{"formula": "cubic thallium astatide (TlAt)", "sg": "Fm-3m, #225", "case": "(001) surface, slab thickness = 3.5 Å", "xc": "PBEsol+SOC", "calculated Eg^dir [eV]": 1.086}
{"formula": "rhombohedral chromium disulfide (CrS2)", "sg": "R3m, #160", "case": "ultrathin sheet, 2-layer", "xc": "LDA", "calculated Eg^dir [eV]": 0.994}
{"formula": "tetragonal PbB2Se4(100)", "sg": "I422, #97", "case": "slab thickness = 11.1 Å", "xc": "HSE06", "calculated Eg^dir [eV]": 2.351}
{"formula": "monoclinic CdGeBr4", "sg": "C2/m, #12", "case": "ultrathin sheet, 2-layer", "xc": "HSE12s", "calculated Eg^dir [eV]": 3.758}
{"formula": "monoclinic CuAlSTe(010)", "sg": "Cc, #9", "case": "slab thickness = 11.9 Å", "xc": "HSE03", "calculated Eg^dir [eV]": 2.207}
{"formula": "orthorhombic RbSrCl3", "sg": "Pnma, #62", "xc": "HISS", "calculated Eg^dir [eV]": 7.361}
{"formula": "MgCd2HgTe4", "sg": "P3m1", "case": "(11-20) surface, 6.9 Å film", "xc": "PBEsol", "calculated Eg^dir [eV]": 1.732}
{"formula": "SrSbO2Cl", "sg": "Cmcm", "case": "(100) surface, 8.5 Å film", "xc": "vdW-DF2", "calculated Eg^dir [eV]": 1.785}